Calculated properties

cubic VNi (Pm-3m)
functional: r2SCAN+rVV10
formation energy per atom: -0.05 eV atom⁻¹

rhombohedral Au6Ga (R-3)
functional: OFR2
remark: doubtful: it includes the strain energy of another functional's geometry
formation energy per atom: -0.02 eV atom⁻¹